crystal & functional & remark & forward barrier E$_{a}$,fwd, referenced to the adsorbed reactant [eV] \\
\hline
surface reaction CHCHCHCHCCH_ads → CHCCHCHCCH_ads + H_ads on single-crystal Mo(111) & r²SCAN+rVV10//rev-vdW-DF2 & the same calculation in rev-vdW-DF2 missed its lab check & 0.17 \\